{"compound": "H₃SI", "space_group": "R3m, #160", "method": "r2SCAN+rVV10", "ab-plane hole mass [m_0]": 1.2, "effective mass of holes in the c direction [m_0]": 1.6}
{"compound": "C₇H₉CuIN", "space_group": "C2/c, #15", "method": "r2SCAN+rVV10", "effective mass of holes in the c direction [m_0]": 1.3}
{"compound": "KCrV2O7", "space_group": "P2/c", "method": "r2SCAN+U", "effective mass of holes in the c direction [m_0]": 6.8, "b-axis hole effective mass [m_0]": 9.1}
{"compound": "Mg4FeO5", "space_group": "P-1", "method": "r2SCAN+U", "hole effective mass along a [m_0]": 1.8}
{"compound": "C16H14N4NiO6S4", "space_group": "P-1", "method": "r2SCAN+rVV10", "mh at 4° to [100] [m_0]": 7.0}
{"compound": "Cd3V2O8", "space_group": "Cmce", "method": "r2SCAN", "hole effective mass along a [m_0]": 1.4, "effective mass of holes in the c direction [m_0]": 1.6, "b-axis hole effective mass [m_0]": 4.7}
{"compound": "C₁₂H₉N₃O₂S", "space_group": "P1̄, #2", "method": "r2SCAN+rVV10", "mh at 18° to [100] [m_0]": 1.7, "effective hole mass along a direction 5 degrees from the crystallographic b axis [m_0]": 2.9, "effective hole mass along a direction tilted 6° from the normal to the a–b plane [m_0]": 20}
{"compound": "C14H12CuN6O2S2", "space_group": "P-1", "method": "r2SCAN+rVV10", "hole effective mass at 2° from the c axis [m_0]": 13}
{"compound": "MnN2Br2", "space_group": "C2/m", "method": "r2SCAN+rVV10", "b-axis hole effective mass [m_0]": 0.88, "mh at 2° to [100] [m_0]": 30}
{"compound": "Be₂ThBa₂As₄", "space_group": "C2/m, #12", "method": "r2SCAN+rVV10", "hole effective mass at 4° from the c axis [m_0]": 0.32, "b-axis hole effective mass [m_0]": 0.50, "mh at 4° to the (100) plane normal [m_0]": 1.5}
{"compound": "AlIn₃O₆", "space_group": "R3̄, #148", "method": "r2SCAN", "ab-plane hole mass [m_0]": 4.2, "effective mass of holes in the c direction [m_0]": 3.2}
{"compound": "U₂AgRb₂S₆", "space_group": "C2/m, #12", "method": "r2SCAN+rVV10", "hole effective mass along a [m_0]": 0.61, "b-axis hole effective mass [m_0]": 0.95}
{"compound": "U₃CdNa₄N₈", "space_group": "R3̄m, #166", "method": "r2SCAN", "ab-plane hole mass [m_0]": 0.99, "effective mass of holes in the c direction [m_0]": 7.4}
{"compound": "NiLi₂Cs₂F₆", "space_group": "C2/m, #12", "method": "r2SCAN+U", "effective hole mass along a direction tilted 14° from the normal to the a–b plane [m_0]": 22, "b-axis hole effective mass [m_0]": 28, "mh at 14° to [100] [m_0]": 31}
{"compound": "Ga₄CaO₇", "space_group": "C2/c, #15", "method": "r2SCAN", "hole effective mass at 3° from the c axis [m_0]": 1.0, "mh at 3° to the (100) plane normal [m_0]": 34}
{"compound": "Rb3Zn2PdF9", "space_group": "P-3m1", "method": "r2SCAN", "ab-plane hole mass [m_0]": 2.2}